Simulation summary

- α-cristobalite SiO2(101) surface with 4.9 single silanol groups per nm², band of the Hf-O stretch of OH bonded to Hf (the lower in wavenumber of 2 such; one mode per cell) at the reacting site after the step O-HfCl2(OH)* + H2O → O-HfCl(OH)2* + HCl (earlier: HfCl4 binds at O-H and loses Cl as HCl, then H2O replaces the grafted group's Cl with OH, releasing HCl), 1.6 nm² cell: r²SCAN+rVV10 (remark: the product may have lower forms) mean internuclear distance r of the bonds taking part in the stretch 2.003 angstrom, Cartesian interatomic force constant along the bond 16.2 eV/Å²